{"formula": "(10-10) wurtzite MgO surface", "sg": "P6₃mc", "case": "11.4 Å thick film", "xc": "DFT (PBEsol)", "specific surface energy [J/m²]": 1.4, "lab value": "MgO (Fm-3m): mean surface energy 1 J/m² (298 K, in vacuum)"}
{"formula": "(100) TiNbSi₂ surface", "sg": "Immm", "case": "7.1 Å thick film", "xc": "DFT (PBE)", "specific surface energy [J/m²]": 1.9}
{"formula": "(110) NbTaMo₂ surface", "sg": "Fm-3m", "case": "6.8 Å thick film", "xc": "DFT (PBEsol)", "specific surface energy [J/m²]": 3.0}
{"formula": "NaBiS2", "sg": "R-3m", "case": "(11-20) surface, 6.0 Å film", "xc": "DFT (PBEsol)", "specific surface energy [J/m²]": 0.7}